DFT results

Crystal  Functional  Remark  Reaction energy at infinite separation of the adsorbed species [eV]
the reaction Rh(CH2CHCH2)3* + O* → Rh(CH2CHCH2)2(CH2CHCH)* + OH* on Rh(100)  rev-vdW-DF2  this method puts whole depositions too far uphill; a bond is so stretched that an adsorbate may be little more than its pieces  -0.52